r²SCAN+rVV10 run on wurtzite GaN (P63mc), Rh substituting for Ga, 1 in 18 finished: net spin moment of the cell = 2 μB, largest spin moment on one atom = 1.114 μB
DFT-r2SCAN run on EuRu2As2(101) surface (No. 139), 7.7 Å thin film finished: net magnetic moment = 1.45 μB/atom
DFT-r2SCAN run on TaZnAl2 (No. 123) finished: lattice constant a = 3.972 Å, lattice constant c = 3.862 Å
DFT-PBEsol run on In2CuMnS4 (I-42m), neutral In vacancy, 32-atom cell finished: density of states within about 0.4 eV of the Fermi level = 0.224 states/eV per atom, spin polarisation near the Fermi level = -67.04 %, net spin moment of the cell = 19.25 μB, largest spin moment on one atom = 3.987 μB
DFT-r2SCAN run on Ca6Mg2N (Fm-3m) finished: density of states within about 0.4 eV of the Fermi level = 0.750 states/eV per atom
DFT-r2SCAN run on ZrNb3Al2C2 (No. 156), substitutional N on the C site (NC) (next to 3 Nb and 3 Zr), 1-in-8 replacement finished: substitution energy = -1.30 eV
HSEsol run on Al4PAsSb2 (Cm), (010) surface, 8.3 Å film finished: calculated smallest direct gap = 1.786 eV
DFT-r2SCAN run on VPdNi6 (P4/mmm) finished: lattice constant a = 5.085 Å, lattice constant c = 3.482 Å
DFT-r2SCAN run on CaPt3P(100) surface (No. 107), 4.0 Å thin film finished: density of states within about 0.2 eV of the Fermi level = 0.456 states/eV per atom
PET-OMat-S (machine-learned potential) run on NaScBi2O6 (No. 146), substitutional Sb on the Bi site (SbBi) (site 1 of 2), 1-in-8 replacement finished: substitution energy = -2.13 eV
MACE-MPA-0 (machine-learned potential) run on Rh2PtNi (No. 123), substitutional Ir on the Pt site (IrPt), 1-in-8 replacement finished: substitution energy = 0.12 eV
DFT-r2SCAN run on Ba8La (No. 139), neutral Ba vacancy (VBa) (next to 10 Ba and 2 La), 27 atoms/cell finished: mean outward shift of the defect site's first shell of neighbours = -0.086 Å, largest shift of a host atom = 0.708 Å
HISS run on InGaO2(11-20) surface (No. 166), 6.0 Å thin film finished: calculated band gap = 0.22 eV
DFT-r2SCAN run on Ti2CoNi2Si10 (No. 166), neutral Si vacancy (VSi) (next to 1 Co, 3 Ni and 6 Si), 45 atoms/cell finished: mean outward shift of the defect site's first shell of neighbours = -0.019 Å, largest shift of a host atom = 0.045 Å
DFT-r2SCAN run on ScHf4N5 (No. 166), neutral N vacancy (VN) (site 2 of 3), 30 atoms/cell finished: density of states within about 0.4 eV of the Fermi level = 0.275 states/eV per atom
PET-MAD-S 1.6 (machine-learned potential) run on CdPbAsSb (I212121) finished: elastic Debye temperature = 162.3 K
r²SCAN+SOC run on L12 TiAl3, substitutional Re on the Al site (ReAl), 1-in-24 replacement finished: substitution energy = -0.43 eV
DFT-PBEsol run on TiV6Mo5(010) surface (No. 65), 19.4 Å thin film finished: calculated band gap = 0.00 eV
r²SCAN-L run on Mo2W2Cr9 (No. 160) finished: density of states within about 0.4 eV of the Fermi level = 1.151 states/eV per atom
optB88-vdW run on NbWS3Te (Pmm2) finished: density of states within about 0.4 eV of the Fermi level = 0.495 states/eV per atom
DFT-r2SCAN run on K2TlBr3 (Immm), (001) surface, 13.9 Å film finished: electron affinity = 1.20 eV
PET-OMat-S (machine-learned potential) run on BeTl2GeTe4 (I-42m) finished: shear modulus (Hill average) = 11.23 GPa, Young's modulus (Hill average) = 28.96 GPa, elastic constant C11 = 34.15 GPa, elastic constant C12 = 14.28 GPa, elastic constant C13 = 13.11 GPa, elastic constant C33 = 63.28 GPa
DFT-PBEsol run on NaYP2O7 (P21), Ge substituting for P (site 1 of 2), 1 in 8 finished: substitution energy = 5.24 eV
DFT-r2SCAN run on LaScPd2Ga2(10-10) surface (No. 164), 11.5 Å thin film finished: surface energy = 1.55 J/m2
DFT-HSE06 run on CaBiO3(010) surface (No. 14), 9.0 Å thin film finished: surface energy = 0.65 J/m2
WC run on AgBC4N4 (No. 215), substitutional Co on the Ag site (CoAg), 1-in-4 replacement finished: net spin moment of the cell = 2 μB, largest spin moment on one atom = 1.879 μB
DFT-PBEsol run on Mn2FeGe, film with its surfaces parallel to the (110) planes, thickness of about 8 Å, with substitution of the outermost Mn by V finished: net magnetic moment = 0.58 μB/atom
vdW-DF-C09 run on MgRh2, film with its surfaces parallel to the (10-10) planes, thickness of about 13 Å, with substitution of the outermost Mg by In finished: density of states within about 0.2 eV of the Fermi level = 0.853 states/eV per atom
SevenNet-0 (machine-learned potential) run on Cs2RbI3 (Immm) finished: lowest optical phonon at the zone centre (negative if imaginary) = 11.80 cm⁻¹
rSCAN run on Y2Pd12BiSb (No. 139) finished: calculated band gap = 0.00 eV
r²SCAN+rVV10 run on Cu2HgSiS4 (No. 31), substitutional Sn on the Hg site (SnHg), 1-in-4 replacement finished: substitution energy = 0.20 eV
optB86b-vdW run on CaZnAsCl (No. 166), ultrathin sheet, layer count 2 finished: mean electron effective mass = 0.09 m_e